Simulation summary

CCH2OH* + O* → CCHOH* + OH* on Ru(0001) by r2SCAN+rVV10//rev-vdW-DF2 (remark: not checked against measurements) => ΔE of reaction with adsorbates at infinite separation 0.36 eV
hydroxylated (101) surface of α-cristobalite SiO2, 4.9 OH nm⁻², all single silanols, reaction O-Hf(NEtMe)3* + NH3 → O-Hf(NH2)(NEtMe)2* + HNEtMe (co-reactant's ligand exchange; following O-H* + Hf(NEtMe)4 → O-Hf(NEtMe)3* + HNEtMe; the grafted Hf is bonded to one O and one OH of the surface), 1.63 nm² surface cell by rev-vdW-DF2//r2SCAN+rVV10 (remark: not checked against measurements; other bonds change too) => reaction energy from separated reactants to separated products -1.60 eV, energy of reaction from isolated reactants to adsorbed products, before any product desorbs -0.56 eV
H/Si(001)-(2×1), H-covered everywhere but the reaction site, reaction Br* + H* → HBr(g) (recombinative desorption) at the two atoms of one dimer (Si-Br and Ge-H), 2.36 nm² surface cell by HSE06-D3(BJ)//r2SCAN+rVV10 (remark: not checked against measurements) => ΔE_rxn (separated products) 2.78 eV
cyclo[CCCH2CH2CCH(O)CH2CH2]* + O* → cyclo[CCCH2CH2CH(O)CCHCH2]* + OH* on Ir(211) by rev-vdW-DF2 (remark: not checked against measurements) => ΔE of reaction with adsorbates at infinite separation -0.31 eV
SiBr3N(CH3)2* → N(CH3)2* + SiBr3* on hex. MoSi2(10-11) (Si-term.) by r2SCAN+rVV10//rev-vdW-DF2 (remark: not checked against measurements; the surface itself rearranges) => ΔE of reaction with adsorbates at infinite separation -0.80 eV
AlN(0001), with NH2 on three in four of the top Al atoms and NH3 on the rest, reaction N-H* + Ru(PhEt)(Et-chd) → N-Ru(Et-chd)(PhEt·H)* (Ru(PhEt)(Et-chd) = (1-ethyl-1,4-cyclohexadiene)(ethylbenzene)ruthenium), 1.00 nm² cell by rev-vdW-DF2//r2SCAN+rVV10 (remark: not checked against measurements; includes a surface proton's move; the polar slab has an unscreened field) => reaction energy before product desorption, relative to the separated reactants 1.13 eV
CHCHCHCHCH* + O* → CHCHCHCHC* + OH* on Rh(111) by optB88-vdW//rev-vdW-DF2 (remark: not checked against measurements) => ΔE of reaction with adsorbates at infinite separation 0.05 eV
reaction Mo((CH3)3CN)2(N(CH3)2)(NH3)* → Mo((CH3)3CN)2(NH3)* + N(CH3)2* on Mo/N-terminated β-Mo2N(001) by rev-vdW-DF2 (remark: this method puts whole depositions too far uphill; the program warned about an electronic state) => ΔE of reaction with adsorbates at infinite separation 0.02 eV
dissociation of adsorbed HCl into adsorbed Cl and H on Si-terminated NiSi2(111) by rev-vdW-DF2 (remark: not checked against measurements) => ΔE of reaction with adsorbates at infinite separation -1.38 eV
the reaction Mo(C6H6)2* + O* → Mo(cyclo[CCHCHCHCHCH])(C6H6)* + OH* on Mo(321) by RPBE//rev-vdW-DF2 (remark: this method puts whole depositions too far uphill) => ΔE of reaction with adsorbates at infinite separation -0.62 eV
cleavage of hydrogen from surface-bound CNH2, with CNH and H both staying adsorbed, on RuAl(100) terminated by aluminum by RPBE//rev-vdW-DF2 (remark: not checked against measurements) => ΔE of reaction with adsorbates at infinite separation -0.40 eV
loss of one H atom from adsorbed CH3CC to the Ni/Si-terminated NiSi(111) surface, leaving CH2CC* and H* by optB88-vdW//rev-vdW-DF2 (remark: not checked against measurements) => ΔE of reaction with adsorbates at infinite separation -0.30 eV